Relaxed structures from a DFT study of Cu substituting for Si at the coincidence interface of tetragonal MoSi2(110) with β-Si3N4(0001)

They can include metastable forms and reference structures, such as a clean host or a free molecule. Learned potentials proposed many of the starting structures, and made any amorphous part.

A periodic cell (CuMo18N32Si59), relaxed in r2SCAN with the first 23 atoms held:
110
Lattice="6.7653 3.9183 0 -6.7868 3.9183 0 -1.0811 -1.0037 25.6823" pbc="T T T"
Si 0.941 5.972 0.062
Si -1.413 4.756 0.24
Mo -3.772 3.502 0.374
Si 0.759 0.897 0.512
Mo 5.305 3.437 0.501
Si 3.086 4.744 0.546
Mo 0.748 3.453 0.586
N -0.237 2.461 22.421
N 4.633 2.502 22.407
N -4.623 2.764 22.398
Si 1.504 2.248 22.485
Si 3.913 4.116 22.478
Si 1.093 5.274 22.542
N 2.167 3.876 22.606
N -2.298 1.153 23.783
N 2.047 1.276 23.806
Si -4.085 3.576 23.821
Si -1.153 2.476 23.9
N -2.33 3.887 23.904
Si -1.728 5.633 23.895
N 0.05 5.395 23.954
Si -2.576 1.001 25.525
Si 1.743 1.267 25.553
Si -4.889 2.808 2.647
Si -2.646 4.101 2.569
Si -0.387 0.178 2.652
Mo -2.637 1.503 2.739
Mo 1.888 1.479 2.732
Si -0.388 2.792 2.7
Si 4.148 2.782 2.658
Si 1.887 4.1 2.703
Mo -0.38 5.406 2.715
Si 0.767 0.839 4.914
Si 3.015 2.143 4.936
Si -1.5 4.761 4.909
Si 3.016 4.767 4.926
Si 0.736 6.055 4.929
Si -1.508 2.147 4.959
Mo 0.75 3.448 4.968
Mo -3.761 3.453 4.95
Mo 5.268 3.451 4.957
Si -0.381 0.177 7.218
Mo -2.632 1.49 7.198
Mo 1.887 1.492 7.177
Si -4.895 2.803 7.198
Si -0.371 2.796 7.218
Si 4.151 2.807 7.199
Si -2.643 4.104 7.205
Si 1.873 4.1 7.225
Mo -0.382 5.414 7.193
Si 0.741 0.836 9.438
Si 3.033 2.17 9.405
Mo -3.764 3.465 9.403
Mo 0.741 3.462 9.408
Mo 5.247 3.451 9.435
Si -1.505 2.116 9.545
Si -1.472 4.751 9.485
Si 2.988 4.787 9.499
Si 0.734 6.067 9.569
Mo 1.912 1.517 11.511
Si -2.64 4.091 11.584
Mo -2.771 1.546 11.668
Cu -0.49 0.296 11.81
Si 1.878 3.992 11.76
Mo -0.323 5.388 11.754
Si 4.193 2.649 11.876
Si -5.108 3.148 12.245
Si -0.432 2.728 12.258
N 4.781 2.584 13.722
Si 1.558 2.181 13.869
N -4.565 2.662 13.857
N 2.243 3.86 13.921
Si 4.037 4.205 13.859
Si 1.094 5.188 13.913
N -0.154 2.543 13.996
N -2.324 3.905 15.131
Si -4.057 3.652 15.238
Si -1.629 5.532 15.169
N -2.267 1.068 15.334
N 1.999 1.327 15.321
Si -1.249 2.51 15.291
N 0.112 5.325 15.328
Si 1.48 2.243 16.726
N -0.279 2.454 16.744
N -4.577 2.815 16.696
N 2.191 3.872 16.698
Si 3.956 4.074 16.718
Si 1.14 5.304 16.74
N -2.106 6.375 16.656
Si -4.095 3.684 18.135
N -2.335 3.878 18.118
Si -1.624 5.503 18.111
N -2.31 0.998 18.16
N 1.954 1.379 18.163
Si -1.285 2.447 18.158
N 0.142 5.332 18.168
Si 1.466 2.251 19.6
N -0.298 2.431 19.592
N 4.679 2.448 19.559
N -4.611 2.832 19.57
N 2.177 3.875 19.621
Si 3.942 4.064 19.593
Si 1.125 5.304 19.62
N -2.327 1.013 21.016
N 1.964 1.383 21.025
Si -1.287 2.448 21.029
Si -4.106 3.68 21.004
Si -1.635 5.506 21.012
N -2.344 3.878 21.059
N 0.126 5.313 21.06

A periodic cell (CuMo18N32Si59), relaxed in r2SCAN with the first 23 atoms held:
110
Lattice="6.7653 3.9183 0 -6.7868 3.9183 0 -1.0811 -1.0037 25.6823" pbc="T T T"
Si 0.941 5.972 0.062
Si -1.413 4.756 0.24
Mo -3.772 3.502 0.374
Si 0.759 0.897 0.512
Mo 5.305 3.437 0.501
Si 3.086 4.744 0.546
Mo 0.748 3.453 0.586
N -0.237 2.461 22.421
N 4.633 2.502 22.407
N -4.623 2.764 22.398
Si 1.504 2.248 22.485
Si 3.913 4.116 22.478
Si 1.093 5.274 22.542
N 2.167 3.876 22.606
N -2.298 1.153 23.783
N 2.047 1.276 23.806
Si -4.085 3.576 23.821
Si -1.153 2.476 23.9
N -2.33 3.887 23.904
Si -1.728 5.633 23.895
N 0.05 5.395 23.954
Si -2.576 1.001 25.525
Si 1.743 1.267 25.553
Si -2.644 4.104 2.569
Si -0.386 0.181 2.652
Mo -2.634 1.506 2.739
Mo 1.891 1.482 2.73
Si -4.886 2.811 2.651
Si -0.386 2.796 2.705
Si 4.149 2.784 2.659
Si 1.889 4.104 2.702
Mo -0.379 5.41 2.713
Si 0.771 0.844 4.911
Si 3.016 2.146 4.938
Si -1.497 4.764 4.911
Si 3.019 4.771 4.929
Si 0.74 6.059 4.929
Si -1.507 2.15 4.959
Mo -3.759 3.457 4.952
Mo 0.754 3.453 4.969
Mo 5.272 3.454 4.955
Si -0.373 0.182 7.209
Mo -2.625 1.498 7.199
Mo 1.891 1.502 7.182
Si -4.885 2.803 7.2
Si -0.369 2.801 7.204
Si 4.157 2.816 7.187
Si -2.639 4.105 7.219
Si 1.879 4.111 7.243
Mo -0.376 5.411 7.195
Si 0.756 0.834 9.412
Si 3.043 2.181 9.413
Mo -3.769 3.465 9.429
Mo 0.76 3.472 9.437
Mo 5.282 3.468 9.422
Si -1.511 2.163 9.517
Si -1.477 4.779 9.5
Si 2.999 4.765 9.549
Si 0.75 6.051 9.566
Mo 1.89 1.526 11.498
Si -0.428 0.317 11.59
Si -2.633 4.088 11.598
Mo -2.677 1.469 11.681
Cu 1.737 4.084 11.835
Mo -0.442 5.52 11.76
Si 4.133 2.631 11.924
Si -0.458 2.772 12.209
Si -5.082 3.124 12.207
N -2.026 6.462 13.744
Si 1.53 2.178 13.868
N -4.618 2.696 13.856
N 2.219 3.857 13.916
Si 4.023 4.16 13.873
Si 1.064 5.203 13.892
N -0.192 2.507 13.954
N -2.343 3.885 15.134
Si -4.08 3.653 15.236
Si -1.641 5.506 15.18
N -2.288 1.049 15.332
N 1.979 1.329 15.318
Si -1.269 2.489 15.271
N 0.1 5.301 15.328
Si 1.464 2.237 16.724
N -0.295 2.442 16.727
N -4.594 2.811 16.694
N 2.181 3.863 16.698
Si 3.944 4.06 16.722
Si 1.129 5.294 16.736
N -2.117 6.36 16.662
Si -4.105 3.678 18.132
N -2.345 3.87 18.118
Si -1.631 5.494 18.116
N -2.317 0.99 18.158
N 1.943 1.373 18.159
Si -1.294 2.44 18.15
N 0.135 5.322 18.169
Si 1.461 2.247 19.598
N -0.303 2.427 19.585
N 4.675 2.443 19.562
N -4.617 2.828 19.57
N 2.172 3.87 19.62
Si 3.937 4.06 19.594
Si 1.121 5.299 19.619
N -2.328 1.011 21.015
N 1.961 1.381 21.024
Si -1.288 2.446 21.027
Si -4.108 3.678 21.003
Si -1.637 5.504 21.014
N -2.346 3.876 21.059
N 0.124 5.31 21.061

A periodic cell (CuMo18N32Si59), relaxed in r2SCAN with the first 23 atoms held:
110
Lattice="6.7653 3.9183 0 -6.7868 3.9183 0 -1.0811 -1.0037 25.6823" pbc="T T T"
Si 0.941 5.972 0.062
Si -1.413 4.756 0.24
Mo -3.772 3.502 0.374
Si 0.759 0.897 0.512
Mo 5.305 3.437 0.501
Si 3.086 4.744 0.546
Mo 0.748 3.453 0.586
N -0.237 2.461 22.421
N 4.633 2.502 22.407
N -4.623 2.764 22.398
Si 1.504 2.248 22.485
Si 3.913 4.116 22.478
Si 1.093 5.274 22.542
N 2.167 3.876 22.606
N -2.298 1.153 23.783
N 2.047 1.276 23.806
Si -4.085 3.576 23.821
Si -1.153 2.476 23.9
N -2.33 3.887 23.904
Si -1.728 5.633 23.895
N 0.05 5.395 23.954
Si -2.576 1.001 25.525
Si 1.743 1.267 25.553
Si -4.888 2.805 2.649
Si -2.645 4.099 2.568
Si -0.387 0.175 2.652
Mo -2.636 1.5 2.738
Mo 1.888 1.476 2.731
Si -0.388 2.789 2.7
Si 4.146 2.778 2.656
Si 1.888 4.097 2.701
Mo -0.381 5.403 2.714
Si 0.768 0.833 4.908
Si 3.016 2.135 4.938
Si -1.5 4.754 4.912
Si 3.016 4.762 4.922
Si 0.736 6.049 4.931
Si -1.507 2.142 4.959
Mo -3.761 3.446 4.952
Mo 0.75 3.444 4.966
Mo 5.269 3.443 4.953
Si -0.382 0.166 7.21
Mo -2.629 1.482 7.19
Mo 1.888 1.487 7.173
Si -4.894 2.791 7.204
Si -0.369 2.794 7.218
Si 4.153 2.799 7.192
Si -2.642 4.094 7.22
Si 1.874 4.098 7.222
Mo -0.384 5.404 7.196
Si 0.732 0.829 9.396
Si 3.047 2.133 9.402
Mo -3.792 3.443 9.399
Mo 5.261 3.444 9.435
Mo 0.748 3.455 9.409
Si -1.534 2.174 9.504
Si 2.998 4.757 9.505
Si -1.489 4.745 9.57
Si 0.753 6.047 9.559
Mo 1.82 1.564 11.474
Si -0.392 0.311 11.581
Mo -2.658 1.43 11.645
Cu -2.622 4.028 11.758
Si 1.91 4.005 11.823
Mo -0.308 5.484 11.786
Si 4.134 2.517 11.931
Si -4.999 3.165 12.209
Si -0.46 2.798 12.261
N -2.009 6.483 13.739
Si 4.052 4.192 13.847
Si 1.548 2.182 13.851
N -4.602 2.71 13.877
N 2.23 3.88 13.892
Si 1.087 5.232 13.917
N -0.167 2.515 13.981
N -2.327 3.899 15.136
Si -4.065 3.667 15.245
Si -1.631 5.522 15.182
N -2.272 1.06 15.329
N 2.007 1.349 15.313
Si -1.257 2.501 15.287
N 0.109 5.319 15.338
Si 1.48 2.251 16.721
N -0.281 2.453 16.738
N -4.583 2.825 16.7
N 2.191 3.878 16.695
Si 3.954 4.073 16.717
Si 1.14 5.308 16.744
N -2.109 6.372 16.663
Si -4.096 3.689 18.137
N -2.335 3.879 18.121
Si -1.624 5.504 18.116
N -2.31 0.998 18.158
N 1.954 1.384 18.16
Si -1.285 2.447 18.156
N 0.142 5.332 18.172
Si 1.466 2.253 19.599
N -0.298 2.432 19.59
N 4.679 2.449 19.562
N -4.612 2.835 19.572
N 2.177 3.877 19.621
Si 3.942 4.066 19.593
Si 1.126 5.306 19.622
N -2.326 1.014 21.016
N 1.964 1.384 21.025
Si -1.287 2.449 21.028
Si -4.105 3.681 21.005
Si -1.635 5.507 21.013
N -2.344 3.879 21.06
N 0.126 5.313 21.061

A periodic cell (CuMo18N32Si59), relaxed in r2SCAN with the first 23 atoms held:
110
Lattice="6.7653 3.9183 0 -6.7868 3.9183 0 -1.0811 -1.0037 25.6823" pbc="T T T"
Si 0.941 5.972 0.062
Si -1.413 4.756 0.24
Mo -3.772 3.502 0.374
Si 0.759 0.897 0.512
Mo 5.305 3.437 0.501
Si 3.086 4.744 0.546
Mo 0.748 3.453 0.586
N -0.237 2.461 22.421
N 4.633 2.502 22.407
N -4.623 2.764 22.398
Si 1.504 2.248 22.485
Si 3.913 4.116 22.478
Si 1.093 5.274 22.542
N 2.167 3.876 22.606
N -2.298 1.153 23.783
N 2.047 1.276 23.806
Si -4.085 3.576 23.821
Si -1.153 2.476 23.9
N -2.33 3.887 23.904
Si -1.728 5.633 23.895
N 0.05 5.395 23.954
Si -2.576 1.001 25.525
Si 1.743 1.267 25.553
Si -0.385 0.183 2.647
Si -4.887 2.813 2.639
Si 4.147 2.786 2.649
Si -2.643 4.106 2.562
Mo -2.634 1.509 2.73
Mo 1.891 1.485 2.721
Si -0.388 2.797 2.694
Si 1.89 4.106 2.695
Mo -0.378 5.411 2.703
Si 0.77 0.849 4.896
Si 3.017 2.15 4.923
Si -1.505 2.155 4.945
Mo -3.758 3.461 4.936
Mo 5.27 3.458 4.941
Si -1.499 4.768 4.894
Si 3.018 4.776 4.913
Si 0.738 6.064 4.913
Mo 0.753 3.458 4.952
Si -0.373 0.189 7.186
Mo -2.625 1.501 7.177
Mo 1.892 1.504 7.155
Si -4.889 2.812 7.174
Si -0.365 2.812 7.196
Si 4.149 2.818 7.173
Si -2.639 4.114 7.196
Si 1.877 4.115 7.212
Mo -0.379 5.429 7.17
Si 0.75 0.85 9.398
Si 3.03 2.183 9.406
Mo -3.772 3.47 9.384
Mo 0.745 3.472 9.383
Mo 5.255 3.463 9.405
Si -1.517 2.172 9.481
Si -1.484 4.784 9.486
Si 3.007 4.787 9.516
Si 0.755 6.059 9.499
Si -0.447 0.336 11.545
Mo 1.861 1.495 11.491
Si -2.654 4.121 11.568
Mo -2.689 1.536 11.662
Mo -0.265 5.409 11.714
Cu 4.276 2.684 11.867
Si 1.915 3.954 11.851
Si -0.447 2.806 12.239
Si -5.105 3.129 12.266
Si 1.51 2.145 13.867
N 4.743 2.552 13.861
N -4.611 2.676 13.886
N 2.176 3.856 13.858
Si 4.021 4.118 13.865
Si 1.031 5.211 13.923
N -0.213 2.48 13.962
N -2.346 3.883 15.161
Si -1.651 5.518 15.221
N -2.322 1.05 15.333
N 1.966 1.317 15.323
Si -1.293 2.477 15.287
Si -4.076 3.644 15.259
N 0.093 5.288 15.362
Si 1.456 2.231 16.728
N -0.303 2.43 16.734
N -4.598 2.805 16.713
N 2.176 3.852 16.698
Si 3.94 4.054 16.727
N -2.122 6.357 16.707
Si 1.129 5.285 16.755
Si -4.107 3.674 18.143
N -2.346 3.866 18.137
Si -1.631 5.49 18.14
N -2.325 0.988 18.165
N 1.939 1.368 18.166
Si -1.299 2.434 18.158
N 0.135 5.312 18.187
Si 1.459 2.244 19.601
N -0.304 2.423 19.59
N 4.675 2.442 19.579
N -4.619 2.824 19.581
N 2.173 3.866 19.628
Si 3.937 4.057 19.599
Si 1.122 5.295 19.628
N -2.329 1.012 21.019
N 1.961 1.379 21.028
Si -1.29 2.445 21.028
Si -4.107 3.678 21.005
Si -1.636 5.5 21.021
N -2.346 3.874 21.068
N 0.123 5.306 21.069

A periodic cell (CuMo18N32Si59), relaxed in r2SCAN with the first 23 atoms held:
110
Lattice="6.7653 3.9183 0 -6.7868 3.9183 0 -1.0811 -1.0037 25.6823" pbc="T T T"
Si 0.941 5.972 0.062
Si -1.413 4.756 0.24
Mo -3.772 3.502 0.374
Si 0.759 0.897 0.512
Mo 5.305 3.437 0.501
Si 3.086 4.744 0.546
Mo 0.748 3.453 0.586
N -0.237 2.461 22.421
N 4.633 2.502 22.407
N -4.623 2.764 22.398
Si 1.504 2.248 22.485
Si 3.913 4.116 22.478
Si 1.093 5.274 22.542
N 2.167 3.876 22.606
N -2.298 1.153 23.783
N 2.047 1.276 23.806
Si -4.085 3.576 23.821
Si -1.153 2.476 23.9
N -2.33 3.887 23.904
Si -1.728 5.633 23.895
N 0.05 5.395 23.954
Si -2.576 1.001 25.525
Si 1.743 1.267 25.553
Si -2.648 4.101 2.571
Si -0.388 0.179 2.655
Mo -2.637 1.503 2.741
Mo 1.886 1.48 2.733
Si -4.888 2.809 2.659
Si -0.39 2.792 2.709
Si 4.144 2.781 2.664
Si 1.886 4.1 2.705
Mo -0.383 5.406 2.713
Si 0.762 0.838 4.915
Si -1.511 4.754 4.919
Si 3.011 4.765 4.931
Si 0.736 6.056 4.927
Si -1.513 2.147 4.975
Si 3.012 2.138 4.951
Mo 0.747 3.446 4.97
Mo 5.264 3.45 4.954
Mo -3.767 3.45 4.955
Si -0.391 0.175 7.224
Mo -2.638 1.484 7.2
Mo 1.877 1.494 7.182
Si -4.904 2.792 7.207
Si -0.385 2.822 7.248
Si 4.164 2.792 7.211
Si 1.872 4.099 7.243
Mo -0.378 5.416 7.151
Si -2.645 4.103 7.298
Si 0.724 0.826 9.414
Si 3.095 2.101 9.375
Si -1.544 2.219 9.506
Mo -3.873 3.4 9.455
Mo 0.786 3.412 9.456
Mo 5.238 3.508 9.473
Cu -1.508 4.729 9.463
Si 2.983 4.761 9.541
Si 0.651 5.991 9.532
Mo 1.877 1.518 11.486
Si -2.539 4.091 11.468
Si -0.409 0.341 11.601
Mo -2.681 1.49 11.694
Si 1.914 3.997 11.805
Mo -0.312 5.466 11.81
Si 4.155 2.596 11.9
Si -0.416 2.796 12.216
Si -5.073 3.127 12.213
N -2.023 6.471 13.724
Si 1.55 2.172 13.845
N -4.542 2.684 13.846
N 2.223 3.87 13.89
Si 4.04 4.177 13.86
Si 1.088 5.231 13.904
N -0.168 2.515 13.956
N -2.313 3.898 15.133
Si -4.047 3.66 15.231
Si -1.623 5.521 15.171
N -2.264 1.054 15.326
N 2.004 1.335 15.306
Si -1.248 2.498 15.271
N 0.119 5.335 15.33
Si 1.484 2.245 16.715
N -0.276 2.449 16.727
N -4.57 2.82 16.689
N 2.195 3.873 16.688
Si 3.959 4.069 16.716
Si 1.147 5.308 16.737
N -2.105 6.369 16.655
Si -1.28 2.446 18.148
Si -4.09 3.686 18.131
N -2.329 3.877 18.116
Si -1.618 5.502 18.111
N -2.305 0.996 18.154
N 1.957 1.381 18.155
N 0.148 5.332 18.166
Si 1.47 2.251 19.595
N -0.295 2.43 19.585
N 4.683 2.448 19.558
N -4.608 2.833 19.567
N 2.181 3.875 19.617
Si 3.946 4.065 19.59
Si 1.129 5.305 19.618
N -2.324 1.013 21.014
N 1.965 1.383 21.023
Si -1.284 2.448 21.025
Si -4.104 3.68 21.003
Si -1.633 5.507 21.012
N -2.342 3.878 21.058
N 0.128 5.313 21.058

A periodic cell (CuMo18N32Si59), relaxed in r2SCAN with the first 23 atoms held:
110
Lattice="6.7653 3.9183 0 -6.7868 3.9183 0 -1.0811 -1.0037 25.6823" pbc="T T T"
Si 0.941 5.972 0.062
Si -1.413 4.756 0.24
Mo -3.772 3.502 0.374
Si 0.759 0.897 0.512
Mo 5.305 3.437 0.501
Si 3.086 4.744 0.546
Mo 0.748 3.453 0.586
N -0.237 2.461 22.421
N 4.633 2.502 22.407
N -4.623 2.764 22.398
Si 1.504 2.248 22.485
Si 3.913 4.116 22.478
Si 1.093 5.274 22.542
N 2.167 3.876 22.606
N -2.298 1.153 23.783
N 2.047 1.276 23.806
Si -4.085 3.576 23.821
Si -1.153 2.476 23.9
N -2.33 3.887 23.904
Si -1.728 5.633 23.895
N 0.05 5.395 23.954
Si -2.576 1.001 25.525
Si 1.743 1.267 25.553
Si -4.888 2.81 2.649
Si -2.647 4.104 2.571
Si -0.388 0.181 2.654
Mo -2.637 1.506 2.743
Mo 1.887 1.482 2.734
Si -0.388 2.796 2.706
Si 4.146 2.785 2.659
Si 1.886 4.103 2.705
Mo -0.382 5.409 2.716
Si 0.766 0.846 4.916
Si 3.011 2.146 4.939
Si -1.501 4.765 4.914
Si 3.016 4.772 4.932
Si 0.735 6.058 4.928
Si -1.511 2.151 4.966
Mo -3.763 3.458 4.955
Mo 0.747 3.453 4.975
Mo 5.268 3.454 4.959
Si -0.386 0.181 7.215
Mo -2.632 1.492 7.206
Mo 1.882 1.508 7.188
Si -4.892 2.805 7.192
Si -0.371 2.808 7.238
Si 4.151 2.815 7.186
Si -2.646 4.102 7.213
Si 1.874 4.11 7.232
Mo -0.377 5.413 7.202
Si 0.734 0.832 9.417
Si 3.037 2.167 9.403
Mo -3.768 3.47 9.404
Mo 5.255 3.453 9.438
Mo 0.724 3.463 9.485
Si -1.481 4.78 9.485
Si 2.989 4.789 9.528
Si -1.514 2.161 9.567
Si 0.748 6.078 9.56
Mo 1.898 1.505 11.488
Si -0.44 0.346 11.597
Si -2.619 4.078 11.579
Mo -2.697 1.466 11.693
Si 1.92 4.009 11.804
Mo -0.371 5.527 11.782
Si 4.121 2.627 11.89
Cu -0.389 2.866 12.083
Si -5.098 3.145 12.244
N -2.002 6.456 13.711
Si 1.532 2.161 13.862
N -4.593 2.68 13.867
N 2.225 3.864 13.854
Si 4.06 4.164 13.857
Si 1.07 5.206 13.916
N -0.134 2.508 13.973
N -2.319 3.875 15.133
Si -1.235 2.479 15.248
Si -4.051 3.647 15.243
Si -1.635 5.498 15.174
N -2.272 1.04 15.322
N 2.026 1.33 15.315
N 0.106 5.313 15.337
Si 1.476 2.234 16.715
N -0.282 2.433 16.727
N -4.58 2.809 16.697
N 2.189 3.863 16.679
Si 3.953 4.059 16.714
Si 1.14 5.296 16.741
N -2.111 6.358 16.653
Si -1.286 2.437 18.144
Si -4.096 3.679 18.134
N -2.336 3.869 18.117
Si -1.625 5.493 18.112
N -2.313 0.987 18.152
N 1.953 1.375 18.158
N 0.142 5.323 18.169
Si 1.464 2.246 19.595
N -0.3 2.425 19.584
N 4.679 2.443 19.558
N -4.613 2.829 19.571
N 2.176 3.87 19.616
Si 3.941 4.059 19.59
Si 1.125 5.3 19.62
N -2.327 1.01 21.013
N 1.963 1.382 21.024
Si -1.286 2.445 21.024
Si -4.106 3.679 21.003
Si -1.635 5.504 21.012
N -2.344 3.876 21.059
N 0.126 5.31 21.061

A slab (CuMo18N32Si59), relaxed in r2SCAN with the first 23 atoms held:
110
Lattice="6.7653 3.9183 0 -6.7868 3.9183 0 0 0 36.77" pbc="T T F"
N -0.237 2.461 15.292
N -4.623 2.764 15.269
Si 3.913 4.116 15.349
N -2.154 6.42 15.278
Si 1.504 2.248 15.356
Si 1.093 5.274 15.412
N 2.167 3.876 15.477
N 2.047 1.276 16.677
Si -4.085 3.576 16.692
N 4.467 5.071 16.654
Si -1.153 2.476 16.771
N -2.33 3.887 16.775
N 0.05 5.395 16.824
Si -1.728 5.633 16.766
Si 1.743 1.267 18.424
Si 4.189 4.919 18.395
Si -0.14 4.968 18.615
Si -2.494 3.752 18.793
Mo 1.912 6.416 18.927
Mo -0.333 2.449 19.139
Si 2.005 3.74 19.099
Si 6.443 3.812 19.066
Mo -2.563 6.351 19.054
N 2.17 3.866 6.498
N -0.301 2.463 6.698
N -4.592 2.794 6.699
N -2.16 6.348 6.703
Si 1.283 2.416 6.935
Si 3.869 3.821 6.935
Si 1.354 5.357 6.941
Si -1.312 2.446 8.045
Si -4.104 3.681 8.043
Si -1.638 5.479 8.047
N 1.977 1.416 8.137
N -2.352 3.868 8.072
N 4.381 4.924 8.137
N 0.143 5.255 8.145
N 2.169 3.866 9.543
Si 1.425 2.24 9.603
N -0.336 2.396 9.562
N -4.633 2.862 9.563
Si 3.951 4.034 9.604
Si 1.13 5.324 9.614
N -2.081 6.352 9.565
N 1.94 1.386 11.024
Si -1.308 2.441 11.001
Si -4.11 3.686 10.997
N -2.352 3.87 11.016
N 4.431 4.91 11.022
N 0.136 5.306 11.04
Si -1.631 5.486 11.003
N -0.31 2.424 12.443
N -4.625 2.834 12.44
N -2.109 6.364 12.444
Si 1.454 2.25 12.466
N 2.172 3.87 12.488
Si 3.937 4.058 12.465
Si 1.123 5.301 12.49
N 1.958 1.383 13.893
Si -1.289 2.447 13.892
Si -4.109 3.679 13.871
N -2.347 3.876 13.938
N 4.435 4.931 13.885
N 0.124 5.307 13.932
Si -1.637 5.503 13.889
Si -3.727 3.095 21.124
Si 5.298 3.089 21.208
Si -3.717 5.694 21.211
Si 0.799 5.722 21.202
Mo 0.809 0.473 21.288
Si -1.466 1.788 21.255
Si 0.806 3.095 21.255
Mo -1.46 4.4 21.271
Mo 3.049 4.417 21.293
Si 1.935 1.135 23.499
Mo -0.325 2.441 23.523
Mo 4.191 2.444 23.516
Si -2.577 3.756 23.456
Si 1.943 3.759 23.474
Si 6.46 3.753 23.469
Si -0.343 5.05 23.484
Si 4.181 5.055 23.511
Mo 1.926 6.364 23.511
Si -3.715 3.096 25.744
Si 5.32 3.09 25.749
Mo 0.81 0.489 25.756
Si -1.447 1.797 25.766
Si 3.074 1.79 25.763
Si 0.8 3.098 25.754
Mo -1.461 4.401 25.757
Mo 3.062 4.399 25.758
Si 0.807 5.715 25.765
Mo -0.321 2.445 27.995
Mo 4.196 2.445 27.994
Si 1.949 3.754 28.037
Si 6.461 3.763 28.035
Si -4.86 5.029 28.049
Si -0.336 5.054 28.032
Si 4.157 5.059 28.048
Mo 1.912 6.355 27.971
Si -2.579 3.754 28.093
Mo 0.772 0.524 30.215
Si -1.469 1.828 30.232
Si 0.8 3.089 30.241
Si 5.313 3.1 30.24
Mo -1.408 4.432 30.216
Mo 3.075 4.354 30.214
Si -3.697 5.678 30.233
Si 0.864 5.747 30.236
Cu -3.708 3.102 30.455

A slab (CuMo18N32Si59), relaxed in r2SCAN with the first 23 atoms held:
110
Lattice="6.7653 3.9183 0 -6.7868 3.9183 0 0 0 36.77" pbc="T T F"
N -0.237 2.461 15.292
N -4.623 2.764 15.269
Si 3.913 4.116 15.349
N -2.154 6.42 15.278
Si 1.504 2.248 15.356
Si 1.093 5.274 15.412
N 2.167 3.876 15.477
N 2.047 1.276 16.677
Si -4.085 3.576 16.692
N 4.467 5.071 16.654
Si -1.153 2.476 16.771
N -2.33 3.887 16.775
N 0.05 5.395 16.824
Si -1.728 5.633 16.766
Si 1.743 1.267 18.424
Si 4.189 4.919 18.395
Si -0.14 4.968 18.615
Si -2.494 3.752 18.793
Mo 1.912 6.416 18.927
Mo -0.333 2.449 19.139
Si 2.005 3.74 19.099
Si 6.443 3.812 19.066
Mo -2.563 6.351 19.054
N 2.169 3.865 6.502
N -0.301 2.462 6.702
N -4.592 2.794 6.702
N -2.16 6.347 6.706
Si 1.282 2.415 6.938
Si 3.869 3.821 6.939
Si 1.354 5.357 6.945
Si -1.312 2.445 8.048
Si -4.104 3.681 8.047
N 1.977 1.415 8.14
N -2.352 3.868 8.076
N 4.381 4.924 8.14
N 0.143 5.255 8.149
Si -1.638 5.479 8.051
N 2.169 3.866 9.546
Si 1.424 2.24 9.606
N -0.336 2.395 9.565
N -4.633 2.861 9.566
Si 3.951 4.033 9.607
Si 1.13 5.324 9.617
N -2.081 6.351 9.568
N 1.94 1.386 11.027
Si -1.309 2.44 11.003
Si -4.111 3.686 10.999
N -2.352 3.87 11.02
N 4.431 4.909 11.024
N 0.135 5.306 11.043
Si -1.632 5.485 11.006
N -0.31 2.424 12.445
N -4.625 2.833 12.442
N -2.109 6.363 12.445
Si 1.453 2.25 12.468
N 2.172 3.87 12.49
Si 3.936 4.057 12.467
Si 1.123 5.3 12.492
N 1.958 1.382 13.893
Si -1.289 2.447 13.893
Si -4.109 3.679 13.872
N -2.347 3.876 13.939
N 4.435 4.931 13.886
N 0.124 5.306 13.933
Si -1.637 5.502 13.89
Si -3.725 3.096 21.123
Si 3.07 1.777 21.216
Si 5.3 3.093 21.208
Si 0.8 5.723 21.204
Mo 0.811 0.477 21.281
Si -1.462 1.79 21.265
Si 0.809 3.096 21.255
Mo -1.457 4.402 21.26
Mo 3.053 4.419 21.288
Si 1.936 1.139 23.506
Mo -0.323 2.444 23.518
Mo 4.194 2.442 23.503
Si -2.576 3.758 23.457
Si 1.939 3.756 23.479
Si 6.46 3.754 23.47
Si -0.338 5.05 23.486
Si 4.184 5.057 23.507
Mo 1.927 6.369 23.494
Mo 0.812 0.48 25.744
Si -3.717 3.099 25.746
Mo -1.46 4.407 25.739
Mo 3.072 4.409 25.706
Si -1.453 1.79 25.761
Si 3.066 1.819 25.775
Si 0.822 3.108 25.846
Si 5.322 3.092 25.755
Si 0.82 5.694 25.768
Si 1.908 1.196 28.022
Mo -0.409 2.394 27.993
Si -2.579 3.756 28.027
Si 6.459 3.752 28.028
Si -0.296 4.999 28.021
Si 4.083 4.995 28.048
Mo -2.538 6.326 28.003
Mo 1.921 6.425 28
Cu 1.908 3.736 28.051
Si 0.837 3.117 30.105
Mo 0.818 0.497 30.211
Si -1.423 1.801 30.234
Si 3.104 1.834 30.223
Si -3.732 3.115 30.24
Mo -1.444 4.398 30.212
Si 0.858 5.715 30.224
Si -1.459 6.99 30.244
Mo 3.111 4.432 30.318
